Crystal	Symmetry	Method	low-frequency dielectric constant	experimental value
Ca1 In2 P2	P6₃/mmc, #194	HSE	16.7	-
Ag1 Al1 Cd2 O4	I4̄2m, #121	B3LYP	10.3	-
Cu2HgSiTe3S	Cm	r2SCAN+rVV10	16.4	-
H4 Na2 O6 Te1	C2/c, #15	r2SCAN+rVV10	5.2	-
La3 Mo1 O6	R3̄, #148	r2SCAN+U, with HSE06's ε∞	15.0	-
O5 V3	P2/c, #13	r2SCAN+U, with PBEsol+U's ε∞	20.6	-
Cd2 Mg1 Se3	Imm2, #44	r²SCAN	8.7	-
Mn2 O5 Sr2	Pbam, #55	r2SCAN, with HSE06's ε∞	15.6	-
zinc-blende MgSe	F4̄3m, #216	r²SCAN	6.6	-
K3V3O8	P-3m1	r2SCAN+U, with HSE06's ε∞	10.8	-
Ag1 Ba1 Er1 S3	C2/m, #12	r2SCANh	15.4	-
Cr1 O9 P3	Cc, #9	r2SCAN+U, with HSE06's ε∞	5.6	-
Mg2Sn2AsP3	C2	r2SCANh	10.5	-
O9 Ti1 V3	C2/m, #12	r2SCAN+U, with HSE06's ε∞	24.4	-
P3 Sb1 Sn2 Zn2	P222₁, #17	r²SCAN	15.1	-
Al5 O12 Sc3	Ia3̄d, #230	r2SCAN0	14.9	-
2H-CuScO2	P63/mmc	r2SCANh	11.5	-
Mg3 O6 W1	R3̄, #148	r2SCAN+U	19.0	-
Al22 Mg7 O40	Cm, #8	r2SCAN0	8.1	Mg0.7Al2.2O4 (alloy, spinel, Fd-3m): static permittivity 7.7 (ceramic, at microwave frequency)
Lu6WO12	R-3	r²SCAN	24.9	-
BaGa2GeS6	P1	r2SCANh	12.7	-
H6 Mn1 O6 Sr2	P2₁/c, #14	r2SCAN+U, with HSE06's ε∞	13.6	-
Fe1 Nd3 O6	Cmc2₁, #36	r2SCAN, with HSE06's ε∞	14.4	-
stillwellite-type BaBAsO₅	-	r²SCAN	8.6	-